Simulation summary

AgCu7 (P4/mmm), (110) surface, 7.4 Å film
functional: DFT-LDA
work function: 4.67 eV

monoclinic TaWS$_3$Se (Pm), 2D slab, 3-layer stack
functional: r2SCAN+D3(BJ)
remark: doubtful
work function: 5.69 eV